Simulation summary

Within rVV10, a nanosheet of Mn<sub>2</sub>Ga<sub>2</sub>Se<sub>5</sub> in P-3m1, trigonal (1 layer) (remark: not the ground state) is found to have a vacuum work function of 4.24 eV.

Within r²SCAN, MgLa<sub>2</sub>Y(100) surface in I-4m2, tetragonal (4.9 Å film) is found to have a vacuum work function of 2.69 eV.

Within r²SCAN, Ti<sub>3</sub>Nb<sub>2</sub>Ru<sub>5</sub>(101) surface in P4/mmm, tetragonal (9.0 Å film) is found to have a vacuum work function of 3.92 eV.

FeCo<sub>2</sub>Pt<sub>5</sub>Ni<sub>2</sub>(110) surface in P4/mmm, tetragonal (7.6 Å film) was studied in r²SCAN, where its vacuum work function equals 5.04 eV.

Ti<sub>3</sub>Ru(110) surface in P4/mmm, tetragonal (8.6 Å film) was studied in r2SCAN+SOC, where its vacuum work function equals 4.13 eV.

Within LDA, Zr<sub>3</sub>N<sub>2</sub>(0001) surface in R-3c, rhombohedral (10.4 Å film) is found to have a vacuum work function of 4.67 eV.

Pd<sub>2</sub>B(110) surface in Pnnm, orthorhombic (10.4 Å film) was studied in vdW-DF, where its vacuum work function equals 4.28 eV.

Au<sub>8</sub>Sn(001) surface in I4/mmm, tetragonal (8.2 Å film) was studied in GGA-PBEsol, where its vacuum work function equals 5.02 eV.

Within HSE, a nanosheet of NbCrS<sub>5</sub> in P2<sub>1</sub>/m, monoclinic (2 layers) (remark: doubtful: the differences between the cells may be largely numerical noise or rounding) is found to have a vacuum work function of 5.39 eV.

SrCaAuAl(110) surface in Amm2, orthorhombic (9.4 Å film) was studied in GGA-PBEsol, where its vacuum work function equals 3.11 eV.

FeZn<sub>2</sub>(001) surface in Cmcm, orthorhombic (4.2 Å film) was studied in r2SCAN+rVV10, where its vacuum work function equals 4.58 eV.

Within r²SCAN, a (10-10)-oriented film of Sc<sub>3</sub>RhAl<sub>3</sub>Sn<sub>2</sub> (about 12 Å thick (on the ordered crystal's own axes), with Zr for the outermost Sc) is found to have a vacuum work function of 3.80 eV.